Simulation summary

Cl in place of one Co atom 3.0 Å below the Co/Si-terminated CoSi(100) surface, Cl relaxes off the site; rev-vdW-DF2 (remark: this method missed its lab check on pure metals; reference state: metastable, as a structure with a displaced host atom lies lower); E_segr from a like site at 4.3 Å depth to this site (negative if exothermic): -1.28 eV
hexagonal ruthenium metal (space group P6_3/mmc), C interstitial at the (10-12) CTB; RPBE on r2SCAN geometries (remark: not checked against measurements); segregation energy for the most stable site in the planar fault, with negative values meaning binding: -0.740 eV